Computed values

| crystal | symmetry | system | method | remark | result | measured |
|---|---|---|---|---|---|---|
| Zn8CrSn3O2N10 | Pc | (010) surface, no spin | r2SCAN meta-GGA | - | surface formation energy 0.89 J m⁻² | - |
| GdSiBO5 | P31 | - | r2SCAN meta-GGA | - | crystal density 5.34 g/cm^3; signed distance to the hull of all other phases (positive above) 1 meV per atom; cohesive energy (E_coh) 6.84 eV atom⁻¹ | - |
| orthorhombic Na2LiTaNb2O6 | Cmcm, orthorhombic | - | r2SCAN meta-GGA | - | net magnetization 0.00 Bohr magnetons per atom | - |
| hexagonal ordered Ta0.75Nb0.25N | P-6m2, hexagonal | - | r2SCAN meta-GGA | - | crystal density 13.30 g/cm^3; signed distance to the hull of all other phases (positive above) 18 meV per atom; cohesive energy (E_coh) 7.49 eV atom⁻¹; DOS(EF) 0.03 per eV per atom | - |
| PbCu2O2 | C2/c | - | r2SCAN+U | - | shear modulus G 20 GPa; Young's modulus 53 GPa | - |
| MnPt5 | Cmmm | - | r2SCAN meta-GGA | the magnetic order is undecided | net magnetization 0.87 Bohr magnetons per atom | - |
| (021)-oriented orthorhombic Au2Zn3 surface | Cmcm, orthorhombic | - | r2SCAN+rVV10 | - | work function Φ 4.37 eV | - |
| trigonal iridium disulphide | P-3m1, trigonal | - | r2SCAN meta-GGA | - | transport spin polarization (negative if minority spins dominate) 0.00 %; smallest principal plasma frequency 3.35 eV; maximum plasma frequency over all directions 4.57 eV; ρλ 14.8 10⁻¹⁶ Ω m²; product of bulk resistivity and mean free path along the most favourable axis 13.1 10⁻¹⁶ Ω m²; ρ × λ (worst-case axis) 20.0 10⁻¹⁶ Ω m² | - |
| monoclinic ZnVO3 | Cc, monoclinic | - | r2SCAN meta-GGA | - | volume per atom 9.9 Å³/atom | - |
| monoclinic scandium orthotantalate | C2/m, monoclinic | - | r2SCAN0 | - | computed minimum direct band gap 7.02 eV; crystal density 5.95 g/cm^3; signed distance to the hull of all other phases (positive above) 33 meV per atom | - |
| orthorhombic MgInAlS4 | Imma, orthorhombic | - | r2SCAN+rVV10 | - | volume per atom 20.2 Å³/atom | - |
| rhombohedral Bi2SnTe4 | R-3m, rhombohedral | - | r2SCAN+rVV10 | - | formation enthalpy -0.28 eV atom⁻¹ | formation enthalpy -170.5 kJ/mol (298 K, EMF) |
| cubic Hf2WOs | Fm-3m, cubic | - | r2SCAN meta-GGA | - | formation enthalpy -0.23 eV atom⁻¹ | - |
| triclinic nitrosyl hexafluorophosphate | P1, triclinic | - | r2SCAN+rVV10 | - | crystal density 2.85 g/cm^3; signed distance to the hull of all other phases (positive above) -46 meV per atom; cohesive energy (E_coh) 3.95 eV atom⁻¹ | - |
| rhombohedral Sn4Sb3 | R-3m, rhombohedral | - | r2SCAN, from the Fermi surface | - | average plasma frequency ωp 5.52 eV | - |
| orthorhombic Ge2ON2 | Cmc21, orthorhombic | - | r2SCAN meta-GGA | - | me* 0.33 m_e | - |